{"formula": "Si(111) surface covered with adsorbed hydrogen", "case": "reaction H* + H* → H2(g) (recombinative desorption) at two neighbouring top atoms (Ge-H and Ge-H), A = 1.15 nm² per surface cell", "xc": "transition-state theory on r2SCAN+rVV10", "remark": "this method missed its lab check on barriers", "common logarithm of the reaction rate constant over the barrier (s⁻¹) at T = 400 °C": 0.3, "common logarithm of the reaction rate constant over the barrier (s⁻¹) at T = 600 °C": 3.5, "common logarithm of the reaction rate constant over the barrier (s⁻¹) at T = 800 °C": 5.4, "common logarithm of the reaction rate constant over the barrier (s⁻¹) at T = 1000 °C": 6.8}